First-principles data

When Ag2Zn(CO3)2 (space group R-3) is calculated with r2SCAN+rVV10, the formation energy is -1.2 eV atom⁻¹. When ScAsS₄ (space group P-1, No. 2) is calculated with r2SCAN+rVV10, the formation energy is -0.9 eV atom⁻¹.